Computed values

Task: estimate the ωB97X-D3(BJ) result for the TS of the ligand exchange MoO2Br2(g) + BCl3(g) → MoO2BrCl(g) + BBrCl2(g) (step 1 of 2 along the singlet reaction coordinate).
Answer: r_B–Br (bond formed during the reaction) 2.31 Å and boron-bromine bond order from Mayer analysis for the bond that the reaction forms 0.54

Q: What does transition-state theory on HSE06-D3(BJ)//r2SCAN+rVV10 with a CCSD(T) cluster correction give for the etch step (*O)2(*SiCl)SiCl + HCl(g) → (*O)(*SiCl)SiCl2 + *OH (HCl breaking the Si-O back bond; O inserted in two of its back bonds) on (2×1)-reconstructed Si(100) surface with each dimer atom capped by a single Cl (1.18 nm² slab model) (remark: r2SCAN+rVV10 missed its lab check on barriers)?
A: The log10 of the rate of passage through the TS in s⁻¹ per free site from the gas-phase reactant at 1 Torr and 25 °C is -24.5, the log10 of the rate of passage through the TS in s⁻¹ per free site from the gas-phase reactant at 1 Torr and 250 °C is -12.9, the log10 of the rate of passage through the TS in s⁻¹ per free site from the gas-phase reactant at 1 Torr and 600 °C is -6.5, the log₁₀[k(25 °C)/s⁻¹] for reaction from the adsorbed complex is -18.7 and the log₁₀[k(250 °C)/s⁻¹] for reaction from the adsorbed complex is -6.3.